Computed values

Crystal  Space group  System  Method  Calculated bandgap [eV]  observed
CaIn2PbCl6  R3  -  AM05  3.35  -
Nb2ReS3Se3  Cm  -  HSE06 hybrid DFT  0.00  -
BaSrCuP$_{2}$  #36  (001)-plane biaxial strain: +2%, cell clamped out of plane  GGA-PBEsol  0.00  -
PbTiP2O8  C2/m  -  GGA-PBEsol  2.62  -
Y$_{3}$Ru$_{2}$In  #123  ε_[100] = +1%, uniaxial  HSE06 hybrid DFT  0.00  -
scheelite calcium tungstate  -  -  mBJ  5.06  -
GeTiO4  C2  on the lattice of GeSiO4  HSE06 hybrid DFT  5.70  -
TiRh  #123  shear strain of +4.5% between the [100] and [001] directions  HSE12s  0.00  unstrained TiRh (phase not stated): band gap 0 eV (a metal, no gap)